With r2SCAN+rVV10, we obtain for LiPN2 in I-42d a calculated band gap of 4.28 eV.

Calculations on the (0 1 0) face of TbSnGe in Cmcm with r²SCAN (remark: on the Tb side of (010), next to Ge and Tb) yield a barrier to splitting adsorbed H2 in r2SCAN of 0.72 eV, a barrier to splitting gaseous H2 in r2SCAN of 0.56 eV, an energy of H2's fragments side by side in r2SCAN of 0.52 eV and a transition-state energy for splitting H2 in r2SCAN of 0.56 eV.

With r²SCAN, we obtain for PdAl2O4H in P63/mmc (face: (0 0 1)) a share of the equilibrium shape on {0001} of 51 %.

Calculations on Cu5ZnGe5O14(CO4) in P1 with r2SCAN+U yield a largest atomic moment of 0.70 μB, a magnetisation of 0.00 T and a lead of parallel spins over the best other order of -21.3 meV per magnetic atom.

With r²SCAN, we obtain for HfFeSb in F-43m a bulk modulus of 127 GPa.

Calculations on Ir9Zn5GaSi3 in P3m1 with r²SCAN yield a density of 15.42 g/cm³, a cohesive energy of 5.37 eV/atom and a states at Fermi level of 0.133 per eV per atom.

Calculations on ScMgHf14C8N8 in Pm with r²SCAN yield a bulk modulus of 251 GPa.

Calculations on the (0 0 1) face of NiCo4Te10 in C2/m (slab: large) with r²SCAN yield an adsorption energy of F by r2SCAN of 0.20 eV.